According to rev-vdW-DF2, Na2CsBP2 (I4/mmm, No. 139) has a theoretical least direct gap of 2.06 eV.
According to HSE, NdCsO2 (P63/mmc, No. 194) (remark: 4f levels left out) has a theoretical least direct gap of 4.27 eV.
At the HSE level, LaKSe3 (Pmmn, No. 59) shows a theoretical least direct gap of 2.27 eV.
At the HSE level, VK3O4 (I-42m, No. 121) shows a theoretical least direct gap of 5.52 eV.
At the HSE level, Bi2Po2Te (P-3m1, No. 164) shows a theoretical least direct gap of 0.54 eV.
At the HSE level, ScCd2SbO6 (R-3, No. 148) shows a theoretical least direct gap of 3.68 eV and a density of 6.70 g/cm³.
According to r2SCAN+rVV10, Ca2H3I (P-3m1, No. 164) has a theoretical least direct gap of 2.55 eV.
According to HSE, rhombohedral graphitic C3N4 has a theoretical least direct gap of 2.80 eV.